Simulation summary

Task: estimate the LDA result for MnP-type GeNi(0 0 1) (slab thickness = 8.6 Å).
Answer: work function 4.47 eV